First-principles data

HSE06//r2SCAN+rVV10 predicts that a hydroxylated bixbyite Y2O3(111) slab with 3.1 OH_br per nm² plus 0.5 adsorbed HCl per nm² (1.94 nm² surface cell) has a shift of the vacuum level from the unmodified surface (against the potential deep in the slab) of 0.31 eV. LAK on r2SCAN geometries predicts that an O atom (bonded to 1 In, 1 Ga and 2 Zn; 3.55 Å from the defect) at an O vacancy (charge 0; the missing O was bonded to 1 In and 3 Zn; nearest metals In at 1.4 Å, Zn at 1.9 Å, Zn at 2.0 Å, Zn at 2.2 Å and Zn at 3.2 Å) in amorphous In-Ga-Zn-O (In:Ga:Zn = 2:1:3) (remark: such values missed their lab check; a learned potential made the glass) has a quadrupole coupling C_Q of ¹⁷O of 4.31 MHz. r2SCAN+rVV10 predicts that hexafluoroacetylacetone (enol) adsorbed on fluorinated anatase TiO2(101), with 5.2 terminal F and 5.2 bridging F per nm² (undissociated, 0.86 molecules/nm²) has a deformation energy of the surface of 0.02 eV, a deformation energy of the adsorbate of 0.02 eV, an interaction energy of the deformed adsorbate and surface of -0.60 eV and a nonlocal dispersion term of the adsorption energy of -0.39 eV. rev-vdW-DF2 predicts that an ordered monolayer of the alcohol C8H18O (R-OH → RO* + ½ H2, R = octyl) on bare Ta(110) surface (remark: this kind of calculation missed its lab check) has a packing density with the lowest energy per molecule (out of 3.72, 4.35 and 5.21) of 3.72 molecules/nm². r2SCAN ΔSCF on HSE06 geometries gives an O atom (bonded to 2 Si at 1.70 to 1.71 Å and 1 Hf at 2.43 Å; 1.6 Å from the defect's centre; 0.5 Å into the amorphous SiO2 from the interface) at an O vacancy (charge +2; 0.6 Å into the amorphous SiO2 from the interface) in a stack of amorphous SiO2 with a monoclinic HfO2(001) overlayer (remark: atoms' shifts narrowly missed their lab check; one small model of the interface; atoms move off their sites) a core-level O 1s binding-energy shift (relative to the same atom without the defect) of 2.72 eV. RPBE on r2SCAN geometries predicts that vacancy-assisted nickel migration in VN [No. 187] (replacing nitrogen, with a nitrogen-site vacancy as its partner) (remark: not checked against measurements) has a solute-vacancy binding energy (positive if they attract) of 0.75 eV. r2SCAN with HSE06 band edges gives a vanadium substitutional on aluminum in GaAl7N8 [No. 8] (ordered alloy, Wyckoff position 4b, coordinated by 4 N at an average distance of 1.89 Å) (remark: this method missed its lab check on levels) a zero phonon line (electron capture at charge +1) of 2.66 eV, a relaxation energy (electron capture at charge +1) of 0.69 eV, a mean phonon energy (electron capture at charge +1) of 91 meV, a lower bound on the Huang Rhys factor (electron capture at charge +1) of 7.6, a classical barrier to nonradiative capture (electron capture at charge +1) of 1.41 eV and an emission width at 300 K (electron capture at charge +1) of 0.61 eV. PBEsol ΔSCF on r2SCAN geometries gives the (Ti(Hf) + S(O)) complex in monoclinic HfO2 [No. 14] (charge +2, on the O site with 3 Hf at 2.04 to 2.14 Å, atom: Ti with 6 O at 1.94 to 2.19 Å and 1 S at 2.33 Å, part of the defect) (remark: such values missed their lab check, which had only other elements; less sure, as charge may have moved towards the hole) a core-level Ti 2p binding-energy shift (relative to Ti on Hf's site at charge 0) of -0.14 eV.